First-principles data

[r²SCAN+rVV10] PbPtSnO6 (space group P42nm), (110) surface: ionization energy = 6.84 eV
[r2SCAN] Th₂ZrO₆ (space group P3̄m1), (0001) face: ionization energy = 5.97 eV
[r2SCAN] Be4BPS4 (space group Pmn21), (010) surface: ionization energy = 5.66 eV
[r2SCAN] Na2In2Te3 (space group C2/m), (10-1) surface: ionization energy = 4.70 eV
[r²SCAN+U] CaBi₂O₄ (space group R3̄m), (0001) face: ionization energy = 4.70 eV
[r2SCAN] LuHfTaN4 (space group P21), (101) surface: ionization energy = 4.19 eV
[r2SCAN] Ti₃B₈O₆N₈ (space group P3̄), (0001) face: ionization energy = 6.08 eV
[r²SCAN+rVV10] DyICl₂ (space group C2/m), (001) face (remark: 4f levels left out): ionization energy = 7.36 eV
[r2SCAN] Ca2Bi2O7 (space group Pnma), (110) surface: ionization energy = 6.78 eV
[r2SCAN] BaLa2ZnTe5 (space group I4/mcm), (112) surface: ionization energy = 5.26 eV
[r²SCAN+rVV10] Mg₇TeI₁₂ (space group R3̄), (112̄0) face: ionization energy = 6.44 eV
[r²SCAN+rVV10] Ca2Pb2MgSnTe6 (space group C2/m), (131) surface: ionization energy = 4.58 eV
[r2SCAN] BeTe (space group P6₃mc), (112̄0) face: ionization energy = 5.62 eV
[r2SCAN] NH₄CuF₃ (space group I4/mcm), (100) face: ionization energy = 6.77 eV
[r2SCAN] beta-GaN, (110) face: ionization energy = 5.92 eV; vs expt.: GaN (P63mc): ionisation energy = 7.5 eV (p-type; sum of electron affinity and band gap)
[r²SCAN+rVV10] Rb₂ZnSe₂ (space group Ibam), (010) face: ionization energy = 3.66 eV